When monoclinic cobalt monogermanide(110) surface [#12] (3.6 Å thick film) is calculated with PBE, the mean distance to the nearest neighbour is 2.277 Å, the distance between the film's outermost nuclei is 3.752 Å and the shortest distance between two atoms is 2.259 Å.

When Sc3InN4 [#12] is calculated with PBE, the theoretical smallest direct gap is 1.445 eV.

We ran vdW-DF-cx on an isolated sheet of GeSb2Te4 (GST-124) [#160] (1L) (remark: doubtful) and found that its ionization potential is 5.16 eV.

We ran PBE+D3(BJ) on W2Mo2S7Te [#156] and found that its theoretical gap between filled and empty levels is 0.069 eV.